formula	symmetry	functional	highest polar longitudinal frequency [cm-1]
CaOHCl	P6₃mc	r²SCAN	3752
BaMnF5	P212121	r²SCAN+U and HSE06	659
In₃AsSe₂S	Pmn2₁	r²SCAN and r²SCAN+rVV10	320
Ag2In2Te3S	C2	r²SCAN and r²SCAN+rVV10	310